{"compound": "β-CdUO4", "system": "neutral U monovacancy, 24-atom cell", "method": "DFT (PBEsol)", "avg. 1NN radial relaxation around the defect (+ outward, − inward) [angstrom]": 0.379, "maximum change in position of a host atom [angstrom]": 0.450}
{"compound": "Mg2Cd2S3Se", "space_group": "Cmmm", "system": "neutral Se vacancy, 32-atom cell", "method": "r2SCAN meta-GGA", "avg. 1NN radial relaxation around the defect (+ outward, − inward) [angstrom]": -0.255, "maximum change in position of a host atom [angstrom]": 1.163}
{"compound": "Engel's salt (KMgH9C2O10)", "system": "neutral H monovacancy (site 4 of 5), 46-atom cell", "method": "HSE06 hybrid DFT", "avg. 1NN radial relaxation around the defect (+ outward, − inward) [angstrom]": 0.247, "maximum change in position of a host atom [angstrom]": 0.303}
{"compound": "BaMnFeAs2", "space_group": "I-4m2", "system": "neutral As vacancy, 25-atom cell", "method": "r2SCAN meta-GGA", "avg. 1NN radial relaxation around the defect (+ outward, − inward) [angstrom]": -0.105, "maximum change in position of a host atom [angstrom]": 0.277}
{"compound": "ZnCu14Ge", "space_group": "Amm2", "system": "neutral Cu monovacancy (site 2 of 7), 48-atom cell", "method": "r2SCAN meta-GGA", "avg. 1NN radial relaxation around the defect (+ outward, − inward) [angstrom]": -0.025, "maximum change in position of a host atom [angstrom]": 0.043}
{"compound": "Al3Ga5As2Sb6", "space_group": "Pm", "system": "neutral Al monovacancy (next to 2 As and 2 Sb), 32-atom cell", "method": "r2SCAN meta-GGA", "remark": "doubtful: the k-mesh, or the interpolation on it, may be too coarse", "avg. 1NN radial relaxation around the defect (+ outward, − inward) [angstrom]": -0.153, "maximum change in position of a host atom [angstrom]": 0.215}
{"compound": "Pt2IrTi", "space_group": "P4/mmm", "system": "neutral Ir monovacancy, 32-atom cell", "method": "r2SCAN meta-GGA", "avg. 1NN radial relaxation around the defect (+ outward, − inward) [angstrom]": -0.017, "maximum change in position of a host atom [angstrom]": 0.074}
{"compound": "Co2Pt3Ni4", "space_group": "C2/m", "system": "neutral Pt vacancy (next to 3 Co, 7 Ni and 2 Pt), 36-atom cell", "method": "DFT (PBEsol)", "avg. 1NN radial relaxation around the defect (+ outward, − inward) [angstrom]": -0.056, "maximum change in position of a host atom [angstrom]": 0.099}